First-principles data

HSE06 predicts that Ga$_3$AlN$_3$As (R3m, No. 160) (fixed Ga$_3$AlN$_3$P cell) has a theoretical band gap E$_g$ of 0.40 eV.
PBEsol predicts that LiBa$_2$NTe (P4/mmm, No. 123) (remark: doubtful: two programs disagree under PBEsol) has a lowest optical-branch frequency at the BZ center (negative for an imaginary mode) of -40.98 cm⁻¹.
r2SCAN gives IrSi$_2$ (Fm$\bar{3}$m, No. 225) an electron-phonon coupling strength λ of 0.714 and an electron mean free path at room temperature of 6.660 nm.
HSEsol gives IrB (P6$_3$/mmc, No. 194) a theoretical band gap E$_g$ of 0.00 eV.
PBEsol predicts that Ti4RuAg (P4/mmm) has a mean atomic volume of 15.8 Å^3/atom.
PBEsol gives Fe2GaV (Fm-3m) (-1.5% biaxial strain in the (001) plane) a mean atomic volume of 11.0 Å^3/atom.
HSE06 gives HfTiMnNi (P4mm) a lowest optical-branch frequency at the BZ center (negative for an imaginary mode) of 115.5 cm⁻¹.
PBEsol+SOC gives NbGa (Cmcm) a DOS within ~0.2 eV of E$_F$ of 0.270 states/eV per atom.
r2SCAN predicts that YSc2InN4 (Pmmm) has an a of 3.290 Å, a unit cell dimension b of 4.695 Å, a unit-cell edge length c of 6.508 Å, a density ρ of 5.776 g/cm³ and an average nearest-neighbor distance of 2.302 Å.
r2SCAN+D4 predicts that CuInSiS$_4$ (I$\bar{4}$, No. 82) (under biaxial strain of -1% in the (001) plane) (remark: without LO-TO splitting) has a highest-frequency Γ mode without LO–TO splitting of 524 cm⁻¹.
r2SCAN predicts that TiSn$_5$In$_2$O$_2$ (I4/mmm, No. 139) has an E$_f$ of -0.34 eV per atom.
PBEsol predicts that BaPd$_2$Zn (R$\bar{3}$m, No. 166) (remark: without LO-TO splitting) has a highest-frequency Γ mode without LO–TO splitting of 205 cm⁻¹.
r2SCAN+D3(BJ) predicts that SbInSe$_2$Te (Cm, No. 8) has a lowest optical-branch frequency at the BZ center (negative for an imaginary mode) of 43.06 cm⁻¹.
HSE06 predicts that NbAlW10 (P-1) has an E$_f$ of 0.00 eV per atom.
PET-OMat-S (machine-learned potential) predicts that CaTi$_2$Ir$_2$ (I4/mmm, No. 139) has an E$_f$ of -0.72 eV per atom.
PBEsol predicts that Ba$_2$ScAuO$_4$ (P4/mmm, No. 123) has a compression modulus of 97 GPa.
HSE06 predicts that D019 Fe3Ga (P63/mmc) (-1.6% biaxial strain in the (10-10) plane) has a magnetic moment per atom of 2.17 μB/atom.
PET-OMAD-S (machine-learned potential) predicts that Mg$_4$Pt$_3$AuGa$_2$ (C2, No. 5) (+3% (001) biaxial strain, out-of-plane dimension fixed) (remark: without LO-TO splitting) has a highest-frequency Γ mode without LO–TO splitting of 258 cm⁻¹.
PBEsol predicts that AuNiTe$_2$ (R$\bar{3}$m, No. 166) has an elastic modulus C$_{13}$ of 94.35 GPa, an elastic modulus C$_{33}$ of 122.4 GPa, an elastic modulus C$_{44}$ of 25.59 GPa, an orientationally averaged unscreened plasma frequency of 6.848 eV, an intraband plasma frequency ω$_p$ (E ∥ ab) of 7.172 eV and a Drude ħω_p (c-axis component) of 6.150 eV.
rVV10 gives 1T-HfS$_2$ (P$\bar{3}$m1, No. 164) (at 2 GPa) a mean atomic volume of 21.7 Å^3/atom.
AM05 gives Ba$_3$GaO (Pm$\bar{3}$m, No. 221) a mean atomic volume of 31.0 Å^3/atom.
SevenNet-l3i5 (machine-learned potential) gives Li4IClBr2 (I-4) a compression modulus of 20 GPa.
r2SCAN gives GaBiSSe$_3$ (P1, No. 1) a theoretical minimum direct band gap of 1.623 eV.
HSE06 predicts that BaAl3Si (I4mm) has a mean atomic volume of 22.4 Å^3/atom.